Simulation summary

compound; space group; system; method; remark; result
Mo; Im-3m; substitutional-interstitial Ru-N pair (Ru on the Mo site), supercell with 108 lattice sites; PBEsol on rescaled r²SCAN geometries; "not checked against measurements; the interaction reaches far, so further shells and periodic images may matter"; binding energy (of the most stable configuration found, positive if they attract) 0.244 eV
Ru; P63/mmc; substitutional-interstitial Ti-H pair (Ti on the Ru site), 96-site cell, d_pair = 3.29 Å, 3 host neighbors in common, CN(H–Ru) = 6; RPBE on rescaled r²SCAN geometries; not checked against measurements; binding energy (positive if they attract) 0.049 eV